PBEsol on r²SCAN+rVV10 geometries gives an unsupported 6-cation-layer HfO2 (110) slab cleaved from the tetragonal P42/nmc phase (top and bottom surfaces each with 2 NH3 added per 26 Å², Miller indices of the 3.6 × 3.6 × 5.2 Å cell) (remark: not checked against measurements; it may have no barrier to the lower form; only metastable) an E_surf (mean of both faces, relative to the crystal and free NH3 at 0 K) of 0.81 J/m2 and an E_form from bulk monoclinic P21/c and free molecular NH3 at 0 K of 354.8 meV per cation.

r²SCAN on r²SCAN+rVV10 geometries predicts that a free-standing (001) film of 6 cation layers cut from antipolar orthorhombic (Pbca) ZrO2 (indexed on a 10.1 × 5.3 × 5.1 Å cell, with 2 × (O replaced by NH) on each face per 53 Å² cell) (remark: not checked against measurements) has an E_surf (mean of both faces, relative to the crystal and free NH3 and H2O at 0 K) of 2.48 J/m2, a formation energy relative to bulk monoclinic P21/c and gas-phase NH3 and H2O at 0 K of 723.6 meV per cation and a bulk energy of the parent phase with respect to monoclinic P21/c bulk of 39.8 meV per cation.

r²SCAN on r²SCAN+rVV10 geometries predicts that a free-standing (210) film of 4 cation layers cut from brookite (Pbca) TiO2 (indexed on a 9.2 × 5.4 × 5.1 Å cell, with 4 H2O taken up on each face per 73 Å² cell) (remark: the same calculation in r2SCAN+rVV10 missed its lab check) has an E_surf (mean of both faces, relative to the crystal and free H2O at 0 K) of -0.11 J/m2 and a ΔE per adsorbed H2O with respect to the clean film (negative when adsorption is favored) of -1.155 eV.

r²SCAN on r²SCAN+rVV10 geometries gives a freestanding (100)-oriented antipolar Pbca Hf0.5Zr0.5O2 thin film with a thickness of 6 cation layers ((hkl) in the 10.0 × 5.2 × 5.1 Å cell setting, Hf/Zr ordered in alternate planes, in-plane εxx = εyy = +3%, no adsorbates) (remark: not checked against measurements; it may have no barrier to the lower form; only metastable) an E_surf (mean of both faces, relative to the equally strained crystal) of 1.79 J/m2, a total energy minus that of the strain-free bulk P21/c structure of 631.0 meV per cation and a magnitude of the vacuum potential step across the slab of 0.00 eV.